[DFT-PBEsol] SnGeSi₂O₈ (P1, triclinic), (001) biaxial strain, ε = +1.2%: strain-induced change in total energy = -0.021 meV per atom, mean in-plane stress σ∥ (positive = tensile) = 0.335 GPa
[r2SCAN+D3(BJ)] WZrS₃Se (P3m1, trigonal), +2.4% (0001) biaxial strain, out-of-plane dimension fixed: strain-induced change in total energy = 16.76 meV per atom, mean in-plane stress σ∥ (positive = tensile) = 5.231 GPa
[optB88-vdW] CdHgSe₂ (P3m1, trigonal), uniaxial strain ε = -1.2% along [11̄00]: strain-induced change in total energy = 0.416 meV per atom, tension-positive uniaxial stress = -0.359 GPa
[ADP (force field)] TaCu (C2/m), -0.5% uniaxial strain along [100] (remark: doubtful: it relaxed to a cell whose proportions differ from the given one's by over 8%): strain-induced change in total energy = 0.126 meV per atom, tension-positive uniaxial stress = -0.457 GPa
[DFT-PBE] rock-salt PbTe, uniaxial strain ε = -2% along [001]: strain-induced change in total energy = 5.028 meV per atom, tension-positive uniaxial stress = -2.365 GPa
[PET-OMat-S (machine-learned potential)] B2 TiCo (Pm-3m), -2.25% uniaxial strain along [111]: strain-induced change in total energy = 3.897 meV per atom, tension-positive uniaxial stress = -4.223 GPa
[DFT (LDA)] CuAu-I ordered GaInAs2 (P-4m2), -1% biaxial strain in the (001) plane: strain-induced change in total energy = 1.538 meV per atom, mean in-plane stress σ∥ (positive = tensile) = -0.987 GPa
[DFT-PBEsol] In₃PAs₂ (I4̄m2, tetragonal), (001) biaxial strain, ε = +3%: strain-induced change in total energy = 10.88 meV per atom, mean in-plane stress σ∥ (positive = tensile) = 2.104 GPa
[DFT-PBE] Sn₄SSeTe₂ (P2/m, monoclinic), +3% (001) biaxial strain, out-of-plane dimension fixed: strain-induced change in total energy = 14.40 meV per atom, mean in-plane stress σ∥ (positive = tensile) = 2.632 GPa
[PET-MAD-S 1.6 (machine-learned potential)] YScSi₂O₇ (C2, monoclinic), +3.6% (001) biaxial strain, out-of-plane dimension fixed: strain-induced change in total energy = 32.09 meV per atom, mean in-plane stress σ∥ (positive = tensile) = 10.96 GPa
[DFT-PBEsol] GdCo₃B₂ (P6/mmm, hexagonal), +3% uniaxial deformation along [0001], cell otherwise fixed (remark: doubtful): strain-induced change in total energy = 9.331 meV per atom
[Tersoff (force field)] ZnO (F-43m), +3% uniaxial strain along [111], other dimensions held: strain-induced change in total energy = 7.161 meV per atom, tension-positive uniaxial stress = 6.435 GPa